| compound | space group | functional | remark | highest-frequency Γ mode without LO–TO splitting [cm⁻¹] |
|---|---|---|---|---|
| YScAlN3 | #156 | r2SCAN+D3(BJ) | without LO-TO splitting | 689 |